empressite (AgTe) by PBE0 => formation energy -0.14 eV per atom
zinc phosphorus trisulfide (Zn2P2S6) in C2/m by DFT (PBEsol) => formation energy -0.44 eV per atom
alpha-silver orthovanadate by DFT-LDA => formation energy -1.26 eV per atom
Cd12Ge17B8O58 in P-4 by DFT (r2SCAN) => formation energy -1.89 eV per atom
B2 TmZn by RPBE => formation energy -0.35 eV per atom
α-quartz germanium dioxide in P3_121 by hybrid DFT (HSE06) => formation energy -1.68 eV per atom [lab value: formation enthalpy -555 kJ/mol (β, trigonal)]
HfB2O5 in P2_1/c by HSE06, corrected for spin-orbit coupling => formation energy -2.93 eV per atom
L12 TaRh3 by DFT (r2SCAN) => formation energy -0.65 eV per atom